{"formula": "amorphous gallium-zinc oxide (5:1 Ga:Zn)", "case": "Ga atom (neighbours O at 1.81, 1.82, 1.84 and 1.92 Å; nearest metal Ga at 2.95 Å; 2.69 Å from the defect) at an O vacancy holding two H (charge +1; as unbonded H and H on metal; the missing O was bonded to 3 Ga; nearest metals Ga at 1.7 Å, Ga at 2.1 Å, Ga at 2.5 Å, Ga at 3.0 Å and Ga at 3.4 Å)", "xc": "LAK on r²SCAN geometries", "remark": "a learned potential made the glass; the isotropic part lacks core polarization; this form is never the stable one in HSE06", "isotropic average Tr(A)/3 of the ⁶⁹Ga hyperfine tensor [MHz]": -36.1, "smallest-magnitude principal value of the ⁶⁹Ga hyperfine tensor [MHz]": -35.0, "⁶⁹Ga hyperfine coupling Ayy (intermediate-magnitude principal value) [MHz]": -36.4, "largest-magnitude ⁶⁹Ga A-tensor principal component [MHz]": -36.9}
{"formula": "NH₂/NH-terminated amorphous Si₃N₄ (4.3 NH₂/nm², 4.3 NH/nm²)", "case": "reaction [C4H7O2]* + MoCl5 → Cl* + [C4H7O2]MoCl4 at a full inhibitor layer of butanoic acid (bound by nPrCOOH + NH2* → C4H7O2* + NH3; 4.3 per nm²), less one molecule per cell,, 1.16 nm² surface unit cell", "xc": "r²SCAN+rVV10", "remark": "not checked against measurements; an unconfirmed saddle; its edge-sharing tetrahedra may be unusually reactive; one patch of a glass that a learned potential made; the slab has a lower form", "transition-state energy relative to the separated reactants [eV]": 1.14, "ETS − EIS, with the adsorbed state as initial state (IS) [eV]": 2.15}